Computed values

formula & symmetry & case & functional & result \\
\hline
SrPdGa2 & #166 & (11-20) facet, 10.8 Å film & PBEsol & average nearest-neighbor distance 2.692 Å; film thickness measured between the outermost atomic centers 8.874 Å; minimum interatomic distance 2.487 Å \\
Cu3Ge & #194 & V_{Ge}^{0} defect, 24-atom cell, Cu-rich & PBEsol & defect formation energy 1.17 eV \\
La2Ir3NiP4 & P-4m2 & neutral P vacancy (site 1 of 3), 40-atom cell & optB88-vdW & N(E) within ~0.4 eV of E_F 0.583 states/eV per atom \\
Ca2LaNi & P4mm & (110) surface, 5.0 Å film & r2SCAN & average nearest-neighbor distance 2.839 Å; film thickness measured between the outermost atomic centers 2.706 Å; minimum interatomic distance 2.466 Å \\